Computed values

Li₂TiTeO₆ in #146; HSE06+BSE; lowest direct exciton binding energy: 0.981 eV; optical gap (lowest bright exciton): 3.827 eV; n at 589 nm including e–h interaction: 2.126
HfPtZn in #63, (100)-oriented surface, thickness t = 4.3 Å; SG4 (remark: doubtful); DOS near EF (about ±0.2 eV): 0.704 states/eV per atom
YPdAl₅ in #123; HSE06; DOS near EF (about ±0.4 eV): 0.255 states/eV per atom
LaPtGe₃ in #10, (100)-oriented surface, thickness t = 17.0 Å; HISS; electron work function: 4.22 eV
SrLu₂O₄ in #141; HSE06; theoretical max. energy gap near EF: 4.906 eV; theoretical HOMO-LUMO gap: 4.906 eV
RhNbO₄ in #13, (001)-oriented surface, thickness t = 10.2 Å; r2SCAN+D3(BJ); ionization potential: 6.14 eV
ScNiAl in #157, Ga incorporated on the Al sublattice (Ga_Al), substituted fraction x = 1/9; TM (remark: doubtful: the cell's symmetry or starting geometry may have kept it from a lower structure); DOS near EF (about ±0.4 eV): 0.701 states/eV per atom
beta-cristobalite SiO₂ in #122, Pd incorporated on the Si sublattice (Pd_Si), substituted fraction x = 1/16; r2SCANh; theoretical max. energy gap near EF: 2.992 eV; theoretical HOMO-LUMO gap: 2.144 eV; total magnetization of the cell: 2 μB; max. atomic spin moment ms: 0.950 μB [measured: undoped SiO2 (phase not stated): band gap = 9.0 eV (indirect)]
Mo₃Co in #223, Fe incorporated on the Co sublattice (Fe_Co), substituted fraction x = 1/8; PBEsol; cell length a: 4.833 angstrom; ⟨dNN⟩ (dopant site, 12-fold coordination): 2.704 angstrom; relative change in volume per atom: 0.139 %
NaGeSbO₅ in #15, Ga incorporated on the Ge sublattice (Ga_Ge), substituted fraction x = 1/6; HSE06; theoretical max. energy gap near EF: 3.196 eV; theoretical HOMO-LUMO gap: 0.655 eV; total magnetization of the cell: 1 μB; max. atomic spin moment ms: 0.336 μB
MgZr₆Bi₂ in #157, neutral Bi vacancy defect (Vac_Bi), 27-atom simulation cell, with respect to the elemental phases; r²SCAN; E_f: 3.87 eV
ZrTi₃Te₈, neutral Te vacancy defect (Vac_Te) (next to 2 Ti and 1 Zr) in a sheet, 36 atoms per supercell; mBEEF; theoretical HOMO-LUMO gap: 0.000 eV